At the DFT-r2SCAN level, an In atom (bonded to 5 O and 1 H; to 6 O without the defect; 2.29 Å from the defect) at an O vacancy holding one H (charge -1; as H on metal; the missing O was bonded to 2 In and 2 Zn; nearest metals Zn at 1.8 Å, In at 2.1 Å, Zn at 2.1 Å, In at 2.4 Å and Ga at 3.3 Å) in a-InGaZnO4 obtained at a quenching rate of 270 K ps⁻¹ (remark: not checked against measurements; a learned potential made the glass; it may ionize in a larger cell; metals trap two of the electrons, and in HSE06 such forms are almost never as stable as charge +1; without the cell's charged background, about 0.2 eV higher per unit of positive charge; with the core hole its sign may differ) shows an In 1s BE shift (initial state only) vs. mean In BE of the defect-free film of 0.03 eV and an In 1s binding energy shift in the initial-state approximation, relative to the same atom without the defect of 0.27 eV.